Calculated properties

WCr3 (P4/mmm), neutral B interstitial, 32-atom cell; r2SCAN (remark: doubtful); density of states within about 0.4 eV of the Fermi level 0.336 states/eV per atom; spin polarisation near the Fermi level -28.62 %; net spin moment of the cell 0.323 μB; largest spin moment on one atom 2.506 μB